Calculated properties

With r2SCAN, we obtain for TaNbO5 in P2/m, no. 10 (remark: doubtful) an effective mass of electrons of 0.72 m_0.
With PBEsol, we obtain for In2GeSiO7 in Cm an effective mass of electrons of 0.29 m_0.
Calculations on GeSiO4 in P21 (+0.8% uniaxial strain along [001]) with PBEsol yield an effective mass of electrons of 0.56 m_0.
With r2SCAN, we obtain for In2Ga2Al3P7 in I-4m2 (-3% uniaxial strain along [001]) an effective mass of electrons of 0.39 m_0.
With PBE+D3(BJ), we obtain for SnCl4 in P2/c (+1.6% biaxial strain in the (001) plane) an effective mass of electrons of 0.80 m_0.
Calculations on Ga2PAs in P3m1, no. 156 ((0001) in-plane biaxial strain of +3%) with r2SCAN yield an effective mass of electrons of 0.15 m_0.
Calculations on Ge2O3H2 in R-3, no. 148 with rev-vdW-DF2 yield an effective mass of electrons of 1.05 m_0.
Calculations on Ga2AlN3 in Immm, no. 71 (uniaxial strain ∥ [001]: -1%) with PBEsol yield an effective mass of electrons of 0.29 m_0.
With PBEsol+U, we obtain for Pb2HfTiO6 in R3m, no. 160 (remark: doubtful) an effective mass of electrons of 0.35 m_0.
With r2SCAN, we obtain for SnGe3Se4 in Pm, no. 6 (uniaxial strain ∥ [100]: +2%) (remark: doubtful) an effective mass of electrons of 0.23 m_0.
Calculations on LaNbO4 in P-4m2, no. 115 with rSCAN (remark: doubtful) yield an effective mass of electrons of 0.71 m_0.
Calculations on Ge2BiSb3Te8 in Pm, no. 6 ((001) in-plane biaxial strain of -0.75%) with rev-vdW-DF2 (remark: doubtful: the gap is so narrow that the bands may be inverted) yield an effective mass of electrons of 0.12 m_0.
Calculations on SnBr4 in P21/c, no. 14 ([010]–[001] shear strain: +2.25%) with LAK yield an effective mass of electrons of 0.67 m_0.
With PBE+D3(BJ), we obtain for Al4TeSe2S in P3m1, no. 156 ([1-100]–[11-20] shear strain: +0.75%) (remark: doubtful) an effective mass of electrons of 0.45 m_0.
Calculations on GaAlAs2 in Cm, no. 8 ((001) in-plane biaxial strain of -1%) with PBEsol yield an effective mass of electrons of 0.10 m_0.
Calculations on MgGeZnO3 in P3m1, no. 156 with LDA yield an effective mass of electrons of 1.43 m_0.
Calculations on Al2TaNbN4O2 in P1 with LDA yield an effective mass of electrons of 3.04 m_0.
Calculations on a two-dimensional (2D) nanosheet of InS (cell parameters taken from InSe) with PBEsol yield an effective mass of electrons of 0.44 m_0.
Calculations on a sheet of CdBiSbTe4 (on the lattice of MnBiSbTe4) with PBEsol yield an effective mass of electrons of 0.20 m_0.
Calculations on Y5Al3N8 in C2/m with PBEsol (remark: doubtful: this method may have relaxed the cell to another structure than the given one) yield an effective mass of electrons of 0.28 m_0.
Measurements on SiO2 (amorphous) find an electron mass of 0.5 m_e (film, tunnelling effective mass, thermally grown thin oxide, Fowler-Nordheim tunnelling). Calculations on SiO2 in C2/c (-2.25% biaxial strain in the (001) plane, other dimensions held) with PBE yield an effective mass of electrons of 0.53 m_0.
As measured, unstrained SiC (phase not stated) has an electron mass of 0.6 m_e (mean value). With PBE, we obtain for 21R-SiC in R3m, no. 160 ((0001) in-plane biaxial strain of +1.2%) an effective mass of electrons of 0.44 m_0.
Calculations on LiC in Immm, no. 71 (+3% (010) biaxial strain, out-of-plane dimension fixed) with PBEsol+D3(BJ) yield an effective mass of electrons of 0.57 m_0.
Calculations on MgIr2O4 in Fd-3m (+3% biaxial strain in the (001) plane, other dimensions held) with mBJ (remark: doubtful) yield an effective mass of electrons of 0.78 m_0.
Calculations on Pb2ZrSnO6 in R3m (-1.6% biaxial strain in the (0001) plane) with LDA yield an effective mass of electrons of 0.34 m_0.
With PBEsol, we obtain for Ge2SSe in P21/m, no. 11 (uniaxial strain ∥ [100]: -2.4%, transverse dimensions constant) an effective mass of electrons of 0.21 m_0.
Calculations on AlSbO4 in P3121, no. 152 (at 1.5 GPa) with PBE yield an effective mass of electrons of 0.48 m_0.
With LDA, we obtain for VCl2 in C2/m, no. 12 ((001) in-plane biaxial strain of -3%) (remark: doubtful) an effective mass of electrons of 1.50 m_0.
With GLLB-SC, we obtain for double perovskite Cs2NaYCl6 an effective mass of electrons of 1.32 m_0.
With PBE, we obtain for Sc2GaAlO6 in R3 an effective mass of electrons of 0.61 m_0.
With LDA, we obtain for W2Mo2S3Se5 in Pm (+2.4% biaxial strain in the (001) plane) (remark: doubtful) an effective mass of electrons of 0.59 m_0.
With rev-vdW-DF2, we obtain for Zn3GeO4 in R3m (+0.5% biaxial strain in the (0001) plane) (remark: doubtful: the gap is so narrow that the bands may be inverted) an effective mass of electrons of 0.16 m_0.